Computed values

Sr2HfS4 (Pbam, #55), +1% strain applied along the [010] axis
functional: PBEsol
volume: 24.2 Å³/atom

Zr3SSe5 (P3m1, #156)
functional: LDA
volume: 23.4 Å³/atom